Simulation summary

Task: estimate the AK13 result for InB3N2P2 in Pmm2 (-1.5% biaxial strain in the (010) plane).
Answer: reflectance at 589 nm 28.42 %, refractive index at 589 nm 2.773, extinction coefficient at 589 nm 1.122, refractive index at 193 nm 2.300 and extinction coefficient at 193 nm 0.752

Task: estimate the BEEF-vdW result for PdPtCu₂O₄ in P2/m.
Answer: reflectance at 589 nm 60.67 %, refractive index at 589 nm 1.223, extinction coefficient at 589 nm 2.738, refractive index at 193 nm 0.920 and extinction coefficient at 193 nm 1.109

Task: estimate the r²SCAN result for VScO₃ in P6₃/mmc.
Answer: reflectance at 589 nm 16.51 %, refractive index at 589 nm 2.368, extinction coefficient at 589 nm 0.040, refractive index at 193 nm 2.217 and extinction coefficient at 193 nm 1.406

Task: estimate the TASK result for HfTi₂C in Cmmm.
Answer: reflectance at 589 nm 53.57 %, refractive index at 589 nm 2.728, extinction coefficient at 589 nm 3.099, refractive index at 193 nm 1.722 and extinction coefficient at 193 nm 2.081